First-principles data

According to r²SCAN, LiTi2N3 in Immm has a bulk modulus of 218 GPa.